Computed values

sphalerite zinc telluride, H_Te, +1 charge state, H relaxes to an interstitial-like position next to the vacated site | PBEsol | on-site force constant of H along the softest direction 1.1 eV/Å² | on-site force constant of H along the intermediate principal axis 1.9 eV/Å² | largest eigenvalue of the on-site force-constant matrix of H 4.9 eV/Å²
Zn₂SnO₄ (P₄₁₂₂) doped with Ti on 3.12% of the Zn sites (7.7×10²⁰ cm⁻³), dopants: neutral and periodic, site neighbors: 6 O, lattice: undoped r2SCAN, SOC: off | TASK on r2SCAN geometries (remark: not checked against measurements) | shift of the valence band maximum on doping, referenced to the host atomic cores -0.026 eV | spectral weight PKm(k) of the valence band edge state 90 % | Ti character at the top of the valence band 0.0 % | minority-spin VBM minus majority-spin VBM 0.000 eV | ΔE_CBM (doped minus undoped, host cores aligned) -0.042 eV | remaining spectral weight at the bottom of the conduction band 86 %